With r²SCAN, we obtain for Au2CdSiSe2STe in Cm, #8 a mean atomic volume of 26.0 Å³ per atom.